First-principles data

PBEsol+DMFT run on rhombohedral CuO3Pr (space group No. 167), +3.38% [11-20]/[0001] shear strain (remark: 4f levels left out) finished: calculated energy band gap = 0.00 eV
DFT (PBEsol) run on Cd3HgS2Te2 (space group Pmm2) finished: Voigt–Reuss–Hill shear modulus = 14.50 GPa, modulus of elasticity (Hill average) = 39.67 GPa, ν_H = 0.368, longitudinal wave velocity of the polycrystalline aggregate = 3.384 km s⁻¹, transverse sound velocity v_t of the polycrystalline aggregate = 1.546 km s⁻¹, Debye temperature (elastic) = 168.2 K
r2SCAN+D3(BJ) run on orthorhombic C4H12Ge (space group No. 62), in the C4H12Si lattice finished: electron band mass = 0.54 m0
PET-OMat-S (machine-learned potential) run on orthorhombic Co2Ni3Pd2 (space group No. 44) (remark: without LO-TO splitting) finished: highest phonon wavenumber at q = 0 (without LO–TO splitting) = 243 cm^-1